Simulation summary

DFT (PBEsol) gives AcCuOTe (P4/nmm) (under biaxial strain of +1% in the (001) plane) (remark: doubtful) a total (electronic + ionic) dielectric constant of 19.
DFT (PBEsol) gives GaAl4SbAs4 (Imm2) (at 6 GPa) (remark: doubtful) a total (electronic + ionic) dielectric constant of 12.
SOGGA predicts that argyrodite Li<sub>6</sub>PO<sub>5</sub>Br has a total (electronic + ionic) dielectric constant of 10.
r2SCAN meta-GGA gives TlPS<sub>2</sub>TeSe (P1) (remark: doubtful) a total (electronic + ionic) dielectric constant of 14.
r2SCAN meta-GGA predicts that ordered MgS<sub>0.25</sub>Te<sub>0.75</sub> (R3m) has a total (electronic + ionic) dielectric constant of 7.
r2SCAN meta-GGA gives Mg<sub>3</sub>Hf<sub>2</sub>TiIr<sub>3</sub>Al<sub>3</sub> (Imm2) a total (electronic + ionic) dielectric constant of 35.
DFT (PBEsol) predicts that Al<sub>6</sub>P<sub>2</sub>As<sub>3</sub>Sb (P-4m2) (remark: doubtful) has a total (electronic + ionic) dielectric constant of 12.
DFT (PBEsol) predicts that HP-bismuth oxide (P31c) (under biaxial strain of -0.8% in the (0001) plane) has a total (electronic + ionic) dielectric constant of 52. In the lab, unstrained Bi2O3 (P21/c) shows a static permittivity of 18.2 (298 K, at 2 MHz).